First-principles data

Task: estimate the r2SCAN result for Ca3Sc2Si3O12 [Ia-3d].
Answer: density ρ 3.52 g/cm^3, decomposition energy ΔE_d (compound minus competing phases) -41 meV per atom and cohesive energy (E_coh) 6.58 eV per atom

Task: estimate the r2SCAN result for SrZnSb3 [C2/m, monoclinic].
Answer: density ρ 5.91 g/cm^3, decomposition energy ΔE_d (compound minus competing phases) 1 meV per atom, cohesive energy (E_coh) 2.73 eV per atom and DOS(E_F) 0.08 per eV per atom

Task: estimate the r2SCAN result for GaRuO3 [P21/c, monoclinic].
Answer: density ρ 7.12 g/cm^3, decomposition energy ΔE_d (compound minus competing phases) 107 meV per atom, cohesive energy (E_coh) 5.00 eV per atom and DOS(E_F) 0.24 per eV per atom

Q: What does r2SCAN+rVV10 give for Sn2GeO6 [P212121, orthorhombic]?
A: The density ρ is 6.85 g/cm^3, the decomposition energy ΔE_d (compound minus competing phases) is 18 meV per atom and the cohesive energy (E_coh) is 5.04 eV per atom.

Task: estimate the r2SCAN+rVV10 result for Pd2Te [Ama2, orthorhombic].
Answer: density ρ 9.63 g/cm^3, cohesive energy (E_coh) 4.10 eV per atom and DOS(E_F) 0.429 per eV per atom

Q: What does r2SCAN give for NiAl3Ge3 [P-3m1, trigonal]?
A: The density ρ is 4.44 g/cm^3, the decomposition energy ΔE_d (compound minus competing phases) is 48 meV per atom, the cohesive energy (E_coh) is 4.05 eV per atom and the DOS(E_F) is 0.18 per eV per atom.

Task: estimate the r2SCAN result for ordered In0.8Al0.2N [Pna21, orthorhombic].
Answer: density ρ 6.43 g/cm^3, decomposition energy ΔE_d (compound minus competing phases) 14 meV per atom and cohesive energy (E_coh) 4.10 eV per atom

Q: What does r2SCAN give for CdTi2Se4 [Fd-3m, cubic]?
A: The density ρ is 5.23 g/cm^3, the decomposition energy ΔE_d (compound minus competing phases) is 49 meV per atom, the cohesive energy (E_coh) is 4.08 eV per atom and the DOS(E_F) is 0.53 per eV per atom.